r2SCAN+U gives CoMn3O8 (space group P63mc) an occupation n_3d per Co atom of 6.9, a normalized first moment of the occupied Co 3d projected density of states about the VBM of -3.71 eV, an occupation n_3d per Mn atom of 4.8, a normalized first moment of the occupied Mn 3d projected density of states about the VBM of -4.14 eV, an occupation n_2p per O atom of 4.8 and a normalized first moment of the occupied O 2p projected density of states about the VBM of -3.28 eV.
r2SCAN+rVV10 shifted to the HSE06 gap gives PbSnAt₄ (space group #10) a calculated absorption edge offset above Eg of 0.36 eV, a direct absorption onset at α = 10 μm⁻¹ of 2.71 eV, an absorption coefficient at 589 nm from direct transitions of 0.94 per μm and a theoretical maximum power conversion efficiency of a 0.5 μm thick solar cell from direct absorption of 19.5 %.
r2SCAN+U predicts that BaCo(CO3)F2 (space group P63) has a site-averaged Co spin moment (incl. induced contributions) of 3 Bohr magnetons.
r²SCAN gives Mg₄PdIn (space group #140) an unscreened Drude ħω_p of 5.63 eV, a lowest of the three principal unscreened plasma energies of 5.23 eV, a lowest plasmon energy of 10.94 eV, a plasmonic figure of merit −ε′/ε″ at 633 nm of 1.8, a percentage of solar radiation absorbed by an opaque slab of 21 % and a fraction of daylight transmitted by a 10-nm-thick film of 29 %.
r²SCAN gives Sc₁₄HfNb (space group #38) a heat of formation of 0.1 eV atom⁻¹.
r²SCAN predicts that Li2CuCl3 (space group Imm2) has a heat of formation of -1.6 eV atom⁻¹.
r²SCAN predicts that LaRhF₇ (space group #14) has an occupation n_5d per La atom of 0.9, a normalized first moment of the occupied La 5d projected density of states about the VBM of -3.91 eV, an occupation n_4f per La atom of 0.2, a normalized first moment of the occupied La 4f projected density of states about the VBM of -3.14 eV, an occupation n_4d per Rh atom of 6.6 and a normalized first moment of the occupied Rh 4d projected density of states about the VBM of -3.24 eV.
r2SCAN+U+rVV10 shifted to the HSE06 gap predicts that PbVOBr4 (space group C2) has a calculated absorption edge offset above Eg of 0.26 eV, a direct absorption onset at α = 10 μm⁻¹ of 3.58 eV, an absorption coefficient at 589 nm from direct transitions of 0.00 per μm and a theoretical maximum power conversion efficiency of a 0.5 μm thick solar cell from direct absorption of 5.4 %.